First-principles data

When a neutral Te-on-Cd antisite (Te_Cd) (site 2 of 3) in Cd1 Pb1 Se1 Te1 (P1) (pure-element reservoirs, 36-atom supercell) is calculated with MACE-MPA-0 (machine-learned potential) (remark: doubtful: it includes the strain energy of another functional's geometry), the energy of formation is 1.56 eV. We ran r²SCAN+SOC on a neutral Se-on-As antisite (Se_As) in As2 Se3 Si1 Y6 (C2/m) (pure-element reservoirs, 36-atom supercell) (remark: doubtful: it includes the strain energy of another functional's geometry) and found that its energy of formation is -0.38 eV.